Calculated properties

Zr$_8$N$_3$O$_2$ (110) surface (C2/m, monoclinic), 5.5 Å thick film by SevenNet-l3i5 (machine-learned potential) -> surface energy 0.79 J/m²
Nb$_5$Ga$_3$ (101) surface (I4/mcm, tetragonal), 6.8 Å thick film by GGA-PBEsol -> work function 3.96 eV
Mg$_2$Sc$_3$Hf (P4/mmm, tetragonal) by HSE -> volume 23.6 Å³ per atom
TiSn$_3$S$_6$Se$_2$ (P$\bar{3}$m1, trigonal), Vac$_\text{S}^{0}$ (site 3 of 3), 36-atom cell, μ$_i$ = μ$_i$(pure element) by r²SCAN (remark: doubtful: it includes the strain energy of another functional's geometry) -> defect formation energy 1.37 eV
MnFeIrAl (R3m, rhombohedral), Pt$_\text{Fe}$, sublattice concentration 1/8 by r²SCAN (remark: doubtful: it includes the strain energy of another functional's geometry) -> substitution energy -1.83 eV
La$_3$IrAu (100) surface (Cmcm, orthorhombic), 8.3 Å thick film by GGA-PBEsol -> calculated band gap 0.00 eV
Sn$_2$S$_3$Te (Pm, monoclinic) by r2SCAN+rVV10 -> density of states within about 0.4 eV of the Fermi level 0.152 states/eV per atom
monoclinic HoNa3Cl6 (P21/c, monoclinic), (010) surface plane, 3.6 Å thick film by HSE -> net moment 0.40 μB per atom